Formula, Space group, Case, Theory, Remark, Formation enthalpy [eV]
ordered Hg₀.₂Zn₀.₈S, "I4̄, No. 82", "neutral H at an interstitial site (Hᵢ), 30-atom cell, from the pure elements", HSE, doubtful: it includes the strain energy of another functional's geometry, 2.1
Rb2PbTe2, Ibam, "neutral Rb vacancy, 30-atom cell, from the pure elements", SCAN+rVV10, doubtful: it includes the strain energy of another functional's geometry, 2.5
M-carbon (C), -, "neutral Li at an interstitial site (Liᵢ), 32-atom cell, from the pure elements", GGA-PBEsol, doubtful, 5.0
CuAl₇, "P4/mmm, No. 123", "neutral vacancy on the Al sublattice (V_Al) (site 1 of 4), 32-atom cell, Al-rich", LDA, doubtful: it includes the strain energy of another functional's geometry, 0.8
Sc₄CdZnO₈, "F4̄3m, No. 216", "neutral O interstitial (Oᵢ), 28-atom cell, from the pure elements", WC, doubtful: it includes the strain energy of another functional's geometry, 1.1
SrW₄O₁₂, "Im3̄m, No. 229", "neutral O interstitial (Oᵢ), 34-atom cell, from the pure elements", HSE, doubtful: it includes the strain energy of another functional's geometry, 5.9
TiNbMo₆, "Amm2, No. 38", "neutral vacancy on the Mo sublattice (V_Mo) (site 1 of 4), 32-atom cell, from the pure elements", HSE, doubtful: it includes the strain energy of another functional's geometry, 5.0
Ni3Zn, I4/mmm, "neutral Zn vacancy, 32-atom cell, Ni-rich", r2SCAN+rVV10, doubtful: it includes the strain energy of another functional's geometry, 2.0
In₂Ga₆Se₇S, "P3m1, No. 156", "neutral Ga antisite on the In site (Ga_In) (site 1 of 2), 48-atom cell, from the pure elements", r2SCAN+D3(BJ), -, -0.2
YPtSi, Pnma, "neutral Y interstitial, 24-atom cell, from the pure elements", rev-vdW-DF2, doubtful: it includes the strain energy of another functional's geometry, 4.7
Cs₃H₂Br, "P3̄m1, No. 164", "neutral vacancy on the Cs sublattice (V_Cs) (next to 6 H), 24-atom cell, from the pure elements", SevenNet-0 (machine-learned potential), -, 1.8
YRh2NiSi2, Imma, "neutral Rh-on-Si antisite, 36-atom cell, from the pure elements", HSE, doubtful: it includes the strain energy of another functional's geometry, 1.8
In₂Ga₆N₇Sb, "Pm, No. 6", "neutral Li at an interstitial site (Liᵢ), 32-atom cell, from the pure elements", PET-MAD-S 1.6 (machine-learned potential), -, -0.3
Si₂CGe, "Cm, No. 8", "neutral vacancy on the Si sublattice (V_Si) (site 8 of 8), 48-atom cell, from the pure elements", PET-OMat-S (machine-learned potential), -, -0.5
La₃Zn₈In₃, "C2/m, No. 12", "neutral La antisite on the In site (La_In) (8-fold site), 28-atom cell, from the pure elements", r2SCAN+D3(BJ), doubtful: it includes the strain energy of another functional's geometry, 0.8
In₂GaTeSe₂, -, "neutral vacancy on the In sublattice (V_In) (site 1 of 4) in a sheet, 36-atom cell, from the pure elements", r2SCAN+rVV10, doubtful: it includes the strain energy of another functional's geometry, 3.6
MgY2SiO6, R-3, "neutral Mg-on-Y antisite, 40-atom cell, from the pure elements", GGA-PBEsol, -, 5.0
Sr4Hf3TiO12, P-1, "neutral Sr vacancy (8-fold site), 40-atom cell, from the pure elements", vdW-DF2, doubtful: it includes the strain energy of another functional's geometry, 8.8
MgZr3N, Cmcm, "neutral N interstitial, 30-atom cell, from the pure elements", PET-OMat-S (machine-learned potential), -, -2.7
AuCuInSn3, P3m1, "neutral Cu vacancy (next to 2 In and 6 Sn), 36-atom cell, from the pure elements", GGA-PBEsol, -, 0.2
TiAg2Al9, P4/mmm, "neutral Ag vacancy, 48-atom cell, from the pure elements", r2SCAN+D3(BJ), -, 0.2
MgSn₂, "R32, No. 155", "neutral vacancy on the Sn sublattice (V_Sn) (next to 4 Mg and 8 Sn), 24-atom cell, Sn-rich", PET-OMat-S (machine-learned potential), -, 0.5
Ga₂SSe₂, "I4₁md, No. 109", "neutral vacancy on the S sublattice (V_S), 30-atom cell, from the pure elements", PET-MAD-S 1.6 (machine-learned potential), -, 2.8
MgAg₂TiSe₄, "I4̄, No. 82", "neutral Ti antisite on the Mg site (Ti_Mg), 32-atom cell, from the pure elements", r²SCAN, -, 1.1
Sc₆Sb₅Se, "C2/m, No. 12", "neutral vacancy on the Sc sublattice (V_Sc) (site 1 of 2), 36-atom cell, from the pure elements", GGA-PBEsol, doubtful, 3.1
L21 NbCo₂Al, -, "neutral vacancy on the Al sublattice (V_Al), 32-atom cell, from the pure elements", PET-OMat-S (machine-learned potential), -, 3.4
SnPtSe₄, "P3̄m1, No. 164", "neutral Se antisite on the Pt site (Se_Pt), 24-atom cell, from the pure elements", r2SCAN+rVV10, doubtful: it includes the strain energy of another functional's geometry, 2.1
PtSeTe, P3m1, "neutral Te vacancy (site 1 of 5), 45-atom cell, from the pure elements", PET-OMat-S (machine-learned potential), doubtful: it includes the strain energy of another functional's geometry, 1.5
CaLa₅S₈, "I4̄, No. 82", "neutral vacancy on the S sublattice (V_S) (site 1 of 2), 28-atom cell, from the pure elements", optPBE-vdW, doubtful: it includes the strain energy of another functional's geometry, 4.4
Sc₄In₂AlN₇, "Imm2, No. 44", "neutral In antisite on the Sc site (In_Sc) (site 4 of 4), 28-atom cell, from the pure elements", PET-OMAD-S (machine-learned potential), -, 4.8
Ag₅In₄, "P1̄, No. 2", "neutral Ag antisite on the In site (Ag_In) (next to 9 Ag and 3 In), 36-atom cell, In-rich", GGA-PBEsol, -, -0.1
Rb₂Ag₂ZrSe₂Te₂, "C2, No. 5", "neutral Te antisite on the Ag site (Te_Ag) (site 2 of 2), 36-atom cell, from the pure elements", LDA, doubtful: it includes the strain energy of another functional's geometry, 1.3